Calculated properties

PBEsol on HSE06 geometries run on monoclinic HfO2 in P21/c, Tc on Hf's site, charge 0, spin 3/2, about C1 symmetry, nucleus: O with 1 Tc at 1.97 Å and 2 Hf at 2.08 to 2.09 Å, 1.97 Å from the atom with the most spin finished: isotropic ¹⁷O hyperfine constant A_iso = -0.69 MHz, anisotropic ¹⁷O hyperfine coupling constant b (A∥ = a + 2b) = 2.78 MHz, ¹⁷O nuclear quadrupole coupling e²Qq/h = -2.81 MHz, net spin within the atom's Voronoi cell = 0.091 electrons